ZnTe (P6_3mc, no. 186), iodine substitutional on tellurium, 2b site (1/3, 2/3, 0.84), under the growth conditions most favorable for the defect by r2SCAN+rVV10 with HSE06 band edges (remark: further charges may be stable) -> defect formation energy E^f for a mid-gap Fermi level 0.75 eV
Sr3In2O6 (I4/mmm), (001) surface, ending in O over Sr, from the bulk band edges by HSE06 -> electron affinity 2.95 eV
B1 CaO, vacancy on the oxygen sublattice by HSE06 (remark: further charges may be stable) -> trap level Et − Ev (2+/+) 2.13 eV, trap depth Ec − Et (2+/+) 3.18 eV, trap level Et − Ev (+/0) 3.87 eV, trap depth Ec − Et (+/0) 1.44 eV
BaGaSbO5 (C2/c, no. 15), (100) face, O-terminated, with O and BaGaSbO beneath, from the bulk band edges by r2SCAN -> ionization potential 6.68 eV